rhombohedral Y3BiO6 (space group R-3, rhombohedral) / DFT-r2SCAN / strongest infrared line wavenumber 247 cm^-1 / integrated intensity of the strongest infrared absorption band 2730 km/mol / total IR intensity 9498 km/mol / max. polar LO freq. 595 cm^-1
cubic Bi3Al5O12 (space group Ia-3d, cubic) / DFT-r2SCAN / strongest infrared line wavenumber 414 cm^-1 / integrated intensity of the strongest infrared absorption band 3733 km/mol / total IR intensity 18849 km/mol / max. polar LO freq. 800 cm^-1
orthorhombic HoAgSe2 (space group P212121, orthorhombic) / DFT-r2SCAN / strongest infrared line wavenumber 124 cm^-1 / integrated intensity of the strongest infrared absorption band 227 km/mol / total IR intensity 900 km/mol / max. polar LO freq. 208 cm^-1
orthorhombic Mg2CoV2O8 (space group Cmce, orthorhombic) / r²SCAN+U and HSE06 / strongest infrared line wavenumber 811 cm^-1 / integrated intensity of the strongest infrared absorption band 2415 km/mol / total IR intensity 10437 km/mol / max. polar LO freq. 958 cm^-1